| Compound | Case | Theory | Remark | Energy of the up-polarized state relative to the down-polarized state [J/m²] |
|---|---|---|---|---|
| ferroelectric o-phase (Pca21) Hf0.5Zr0.5O2 (001) layer between two grounded W (110) contacts | 8 cation planes thick, ordered alloy, bcc W strained to fit the film, abrupt single-domain model, polarization counted from cubic fluorite, with 1 O added for each outermost cation at its top interface | PBEsol with a finer k-mesh on r2SCAN+rVV10 geometries | not checked against measurements | -0.04 |
| shorted MIM structure with rhodium-terminated RhAl(001) plates and a (001)-oriented P4mm PbTiO3 insulator | 16 cation planes thick, ending in TiO2 below and PbO above, CsCl-type RhAl strained to fit the film, abrupt single-domain model | r2SCAN+rVV10 | not checked against measurements; the electrode is strained by up to 7.8% | -0.74 |
| TiN/Al0.67Sc0.33N/TiN stack in short circuit ((0001)-oriented wurtzite film, Ti-terminated (111) electrodes) | 8 cation planes thick, ordered alloy with zigzag chains of the rarer cation, rock-salt TiN strained to fit the film, single domain, with 1/3 N added for each outermost cation at its top interface | RPBE on r2SCAN+rVV10 geometries | not checked against measurements; the electrode is strained by up to 5.6%; an interface reacted | -0.77 |
| MFM capacitor at 0 V (ferroelectric: tetragonal P4mm PbTiO3 (001), both electrodes: Pt (001)) | 17 cation planes thick, ending in PbO, fcc Pt strained to fit the film, abrupt single-domain model, with La in place of all the outermost cations at its top interface | LDA on r2SCAN+rVV10 geometries | not checked against measurements | 0.43 |
| short-circuited SrRuO3/BaTiO3/SrRuO3 (001) capacitor with a tetragonal P4mm film and RuO2-terminated electrodes | 17 cation planes thick, ending in BaO, cubic perovskite SrRuO3 strained to fit the film, abrupt single-domain model, with Pb in place of all the outermost cations at its top interface | PBEsol on r2SCAN+rVV10 geometries | not checked against measurements | 0.03 |
| TiN/o-Hf0.5Zr0.5O2/TiN stack in short circuit ((001)-oriented Pca2_1 film, Ti-terminated (111) electrodes) | 8 cation planes thick, ordered alloy, rock-salt TiN strained to fit the film, abrupt single-domain model, polarization counted from cubic fluorite, with 1/2 O removed for each outermost cation at its top interface | spin-polarized r2SCAN+rVV10 on geometries relaxed without spin | not checked against measurements | -0.02 |
| MFM capacitor at 0 V (ferroelectric: tetragonal P4mm PbTiO3 (001), both electrodes: V (001)) | 16 cation planes thick, ending in TiO2 below and PbO above, bcc V strained to fit the film, abrupt single-domain model | LDA on r2SCAN+rVV10 geometries | not checked against measurements; the electrode is strained by up to 7.9% | 0.49 |
| shorted MIM structure with ruthenium-terminated RuAl(001) plates and a (001)-oriented P4mm BaTiO3 insulator | 16 cation planes thick, ending in TiO2 below and BaO above, CsCl-type RuAl strained to fit the film, abrupt single-domain model | PBEsol with a finer k-mesh on r2SCAN+rVV10 geometries | not checked against measurements; the electrode is strained by up to 5.9% | 0.19 |
| ferroelectric o-phase (Pca21) Hf0.5Zr0.5O2 (111) layer between two grounded Ru (0001) contacts | 6 cation planes thick, ordered alloy, hcp Ru strained to fit the film, abrupt single-domain model, polarization counted from cubic fluorite, with Nb in place of all the outermost cations and 1/2 O added for each outermost cation at its top interface | PBEsol with a finer k-mesh on r2SCAN+rVV10 geometries | not checked against measurements | -0.47 |